Simulation summary

With DFT (PBEsol), we obtain for a S-on-P substitution (S_P) in B3 aluminum monophosphide (in the q = +1 charge state) a radial distance R of the 4 nearest Al atoms from S of 2.43 Å and a S–Al stretching force constant for the 4 nearest Al neighbors of 2.8 eV/Å².